At the PET-OMAD-S (machine-learned potential) level, a neutral Be vacancy in BeTa2 (I4/mcm) (24-atom cell, Ta-rich) shows a defect formation enthalpy ΔH_f of 1.62 eV.
According to HSE, a two-dimensional structure of ordered WS1.5Se0.5 (Cm) (layer count 1) (remark: doubtful) has a VBM depth below vacuum of 5.71 eV.
According to GGA-PBE, the Mg2PdZn (110) surface (Fm-3m) (9.1 Å slab) has a nearest-neighbor distance averaged over all atoms of 2.736 Å, a film thickness (nucleus to nucleus) of 7.365 Å and a minimum atomic pair distance r_min of 2.692 Å.
According to r²SCAN, a neutral H interstitial in PbSiGe2 (P1) (32-atom cell) has a maximum host-atom displacement Δr_max of 0.533 Å.